First-principles data

vanadium oxydifluoride in I4_1 was studied in r²SCAN+U, where its net magnetic moment equals 0.2 μB/atom. KAuTe in Cmcm was studied in DFT (r2SCAN), where its net magnetic moment equals 0.0 μB/atom.